Calculated properties

Compound & Case & Method & WBI(Si–B_leaving) & Central Si atomic charge (IAO) [e] & net atomic charge of the leaving B from IAO population analysis [e] & Bond order (Wiberg) of the nascent Si–O bond \\
\hline
transition state in the aqueous oxidation of the Si-B bond of SiH2(OH)-BH3⁻ (a cluster model of boron-doped silicon) by H2O2 with HCl & 3 further explicit waters, etchant at 1 mol/L, its parts already together, one-step oxidation; at this point: Si-O forms, B-O forms, Si-B breaks, O-O breaks and H transfer & ωB97M-V/SMD//B3LYP-D4 & 0.90 & 0.97 & -0.67 & 0.14 \\